Q: What does r²SCAN give for Co$_{4}$Ti$_{3}$Ge$_{2}$Si$_{2}$ in Immm, No. 71?
A: The formation energy from the elements is -0.60 eV/atom.

Task: estimate the HSE06 result for AgYBaTe$_{2}$Se in C2/m, No. 12.
Answer: theoretical minimum vertical gap between the valence and conduction bands 1.57 eV, theoretical energy gap including spin-orbit interaction 1.17 eV and theoretical SOC-corrected minimum direct gap 1.42 eV

Task: estimate the r²SCAN result for Co$_{2}$U in Fd$\bar{3}$m, No. 227.
Answer: D(E$_{F}$) with spin-orbit interaction 0.91 per eV per atom

Task: estimate the r²SCAN result for SrNi2P4 in Fddd.
Answer: plasma frequency ω$_{p}$ 2.88 eV, Fermi velocity v$_{F}$ (rms) 3.99 ×10⁵ m/s, λ × ρ$_{0}$ 24.8 ×10⁻¹⁶ Ω m², minimum plasma energy ħω_p 2.49 eV, largest principal value of ω$_{p}$ 3.31 eV and product of bulk resistivity and mean free path (ρ$_{0λ}$) along the optimal axis 18.2 ×10⁻¹⁶ Ω m²

Task: estimate the r²SCAN + SOC result for MgICl in C2/m, No. 12.
Answer: valence-band spin-splitting energy 0.00 meV, k-linear spin-splitting coefficient of the valence band 0.00 eV Å, conduction band spin-splitting energy 0.00 meV and spin-splitting strength α in the conduction band 0.00 eV Å

Task: estimate the r²SCAN result for AlCu$_{6}$Ca$_{12}$ in Im$\bar{3}$, No. 204.
Answer: imaginary dielectric function ε$_{2}$ (interband only) at 3 eV 5.0 and imaginary dielectric function ε$_{2}$ (interband only) at 5 eV 2.7

Task: estimate the r²SCAN+U result for Co$_{3}$CuCa$_{2}$Sr$_{2}$O$_{12}$ in Pm, No. 6.
Answer: mean atoms-in-molecules (AIM) charge on Sr 1.62 e, mean atoms-in-molecules (AIM) charge on Ca 1.63 e, mean atoms-in-molecules (AIM) charge on Cu 1.40 e, mean atoms-in-molecules (AIM) charge on Co 1.75 e and mean atoms-in-molecules (AIM) charge on O -1.10 e

Task: estimate the r²SCAN result for Zn$_{5}$Mg$_{7}$La in Imm2, No. 44.
Answer: number of electrons in occupied 5d states per La atom 3.5, DOS-weighted average of E − E$_{F}$ over occupied La 5d states -1.54 eV, number of electrons in occupied 4f states per La atom 0.1, DOS-weighted average of E − E$_{F}$ over occupied La 4f states -1.11 eV, number of electrons in occupied 3d states per Zn atom 10 and DOS-weighted average of E − E$_{F}$ over occupied Zn 3d states -7.54 eV

Q: What does r²SCAN give for RbSF$_{5}$ in Pnma, No. 62?
A: The minimum sulfur–fluorine bond distance d$_{min}$ is 1.61 Å and the minimum rubidium–fluorine bond distance d$_{min}$ is 2.89 Å.

Q: What does r²SCAN give for SnRh$_{4}$La$_{2}$Sb$_{3}$ in P$\bar{4}$m2, No. 115?
A: The net spin moment μ$_{S}$ from a spin-orbit calculation is 0.82 μB per formula unit.

Q: What does r²SCAN give for ZnPdF5 in C2/c?
A: The principal EFG component V$_{zz}$ at the Zn site is -2.87 ×10²¹ V/m², the EFG asymmetry (Zn) is 0.76, the Zn NQCC (absolute value) is 8.48 MHz and the position of the highest-frequency peak in the zinc NQR spectrum is 2.33 MHz.

Q: What does r²SCAN+U+rVV10 give for CuAgBaCl$_{5}$ in C2/c, No. 15?
A: The mean atoms-in-molecules (AIM) charge on Ag is 0.72 e, the mean atoms-in-molecules (AIM) charge on Ba is 1.64 e, the mean atoms-in-molecules (AIM) charge on Cu is 0.85 e and the mean atoms-in-molecules (AIM) charge on Cl is -0.64 e.

Task: estimate the r²SCAN+rVV10 result for CaPO$_{3}$F·2H$_{2}$O in P$\bar{1}$, No. 2.
Answer: m$_{h}$* (DOS) 12 m₀, N$_{V}$ (300 K) 1e+21 cm⁻³ and energy offset between the first and second valence bands 0.07 eV

Q: What does r²SCAN+U shifted to the HSE06 gap give for Co$_{3}$NiMgO$_{8}$ in R$\bar{3}$m, No. 166?
A: The zero-frequency electronic refractive index is 2.59, the optical dielectric constant is 6.72, the refractive index at 589 nm is 3.54, the Δn (long-wavelength limit) is 0.527, the Δn(589 nm) is 1.506 and the direct absorption onset at α = 1 μm⁻¹ is 2.10 eV.

Task: estimate the r²SCAN result for SnScLa in P4/nmm, No. 129.
Answer: volume per atom 29.7 Å3/atom

Q: What does r²SCAN give for ZnCu$_{4}$Ca$_{2}$Si$_{3}$ in P$\bar{4}$m2, No. 115 (remark: metallic, and in good metals electrons carry most of the heat)?
A: The B/G is 2.08, the longitudinal speed of sound is 5.61 km/s, the v$_{t}$ is 3.04 km/s, the mean sound speed is 3.39 km/s, the Debye temperature θ$_{D}$ is 398 K and the κ$_{L}$,min is 1.0 W m⁻¹ K⁻¹.

Task: estimate the r²SCAN result for GaTlSiO$_{4}$ in P31c, No. 159.
Answer: principal EFG component V$_{zz}$ at the Si site 0.41 ×10²¹ V/m² and EFG asymmetry (Si) 0.00

Q: What does r²SCAN+U shifted to the HSE06 gap give for Li$_{3}$WP$_{2}$O$_{8}$ in C2/m, No. 12?
A: The direct absorption onset at α = 1 μm⁻¹ is 3.85 eV, the theoretical optical absorption onset relative to E$_{g}$ is 0.21 eV, the direct absorption onset at α = 10 μm⁻¹ is 4.01 eV, the absorption coefficient at 589 nm from direct transitions is 0.00 per μm and the photovoltaic efficiency limit of a 0.5 μm film from direct optical transitions is 0.2 %.

Task: estimate the r²SCAN shifted to the HSE06 gap result for LaSbO$_{3}$ in R3m, No. 160.
Answer: zero-frequency electronic refractive index 1.89, optical dielectric constant 3.58, refractive index at 589 nm 1.94, Δn (long-wavelength limit) 0.045, Δn(589 nm) 0.052 and Abbe number V$_{d}$ 28

Q: What does r²SCAN give for RuSbP in Pmn2$_{1}$, No. 31?
A: The shear modulus G is 109 GPa, the modulus of elasticity in tension is 265 GPa, the Poisson ratio (ν) is 0.21, the theoretical density is 7.84 g/cm3, the bulk modulus of elasticity is 153 GPa and the universal anisotropy index (5G_V/G$_{R}$ + K$_{V}$/K$_{R}$ − 6) is 0.46.

Task: estimate the r²SCAN+rVV10 result for Bi$_{2}$PdCa$_{2}$ in C2/m, No. 12.
Answer: optical absorption per unit volume of a small spherical particle in water between 400 and 700 nm 18 μm²/μm³ and optical absorption per unit volume of a small spherical particle in water between 700 and 1350 nm 8.6 μm²/μm³

Task: estimate the r²SCAN+U result for MnSb$_{3}$P$_{6}$O$_{24}$ in P1, No. 1.
Answer: principal EFG component V$_{zz}$ at the Mn site -9.87 ×10²¹ V/m², EFG asymmetry (Mn) 0.13, Mn NQCC (absolute value) 78.8 MHz and position of the highest-frequency peak in the manganese NQR spectrum 23.6 MHz

Q: What does r²SCAN+rVV10 give for ZrLa$_{3}$Tl$_{3}$S$_{8}$ in R$\bar{3}$m, No. 166?
A: The average volume of thallium atoms by Bader partitioning is 31.5 Å^3, the average volume of lanthanum atoms by Bader partitioning is 21.4 Å^3, the average volume of zirconium atoms by Bader partitioning is 12.9 Å^3 and the average volume of sulfur atoms by Bader partitioning is 31.6 Å^3.

Task: estimate the r²SCAN + SOC result for Fe$_{5}$La$_{2}$B$_{4}$ in C2/m, No. 12.
Answer: MAE/V 0.14 MJ/m³, magnetic anisotropy energy (MAE) 0.025 meV per magnetic atom, magnetic anisotropy field H$_{K}$ 0.42 T, κ (magnetic hardness) 0.51, theoretical maximum energy product 130 kJ/m³ and spin-only saturation magnetization μ₀M_s 0.81 T

Q: What does r²SCAN+U+rVV10 give for CrTlCs$_{2}$Br$_{6}$ in Fm$\bar{3}$m, No. 225?
A: The net magnetization is 0.00 Bohr magnetons per atom.

Q: What does r²SCAN give for AlVTa in Amm2, No. 38?
A: The shear modulus G is 92.3 GPa, the modulus of elasticity in tension is 235 GPa, the Poisson ratio (ν) is 0.27, the theoretical density is 9.33 g/cm3, the bulk modulus of elasticity is 174 GPa and the universal anisotropy index (5G_V/G$_{R}$ + K$_{V}$/K$_{R}$ − 6) is 0.11.

Q: What does r²SCAN give for hessite (Ag$_{2}$Te)?
A: The mean atoms-in-molecules (AIM) charge on Ag is 0.17 e and the mean atoms-in-molecules (AIM) charge on Te is -0.34 e.

Q: What does r²SCAN give for Ni4Au2Ge7 in C2/m?
A: The formation energy from the elements is -0.13 eV/atom.

Task: estimate the r²SCAN result for Ir$_{2}$Ca$_{2}$Si$_{2}$C in C2/m, No. 12.
Answer: stiffness coefficient c$_{44}$ 56.7 GPa, stiffness coefficient c$_{55}$ 63.1 GPa, stiffness coefficient c$_{66}$ 79.8 GPa, stiffness coefficient c$_{15}$ -11.5 GPa, stiffness coefficient c$_{25}$ 6.9 GPa and stiffness coefficient c$_{35}$ 20.9 GPa

Q: What does r²SCAN give for PbRa$_{2}$O$_{4}$ in I4/mmm, No. 139?
A: The energy above the convex hull is 0.0 meV/atom, the crystal binding energy relative to isolated atoms is 4.57 eV/atom, the theoretical density is 9.16 g/cm3 and the spin-orbit-corrected formation energy per atom is -2.088 eV/atom.

Q: What does r²SCAN give for ZnNi$_{2}$FeC in P4/mmm, No. 123?
A: The principal EFG component V$_{zz}$ at the Fe site is -5.76 ×10²¹ V/m², the EFG asymmetry (Fe) is 0.00, the principal EFG component V$_{zz}$ at the Ni site is -2.97 ×10²¹ V/m², the EFG asymmetry (Ni) is 0.26, the Ni NQCC (absolute value) is 11.6 MHz and the position of the highest-frequency peak in the nickel NQR spectrum is 5.88 MHz.

Q: What does r²SCAN+rVV10 give for Pa$_{2}$ScTl$_{3}$Te$_{6}$ in C2/m, No. 12?
A: The minimum scandium–tellurium bond distance d$_{min}$ is 2.97 Å, the minimum protactinium–tellurium bond distance d$_{min}$ is 3.10 Å and the minimum thallium–tellurium bond distance d$_{min}$ is 3.38 Å.